Ra2Sr2SiGe [P-4m2] by r2SCAN (remark: doubtful: the gap is so narrow that the bands may be inverted) => electron effective mass 0.20 m_e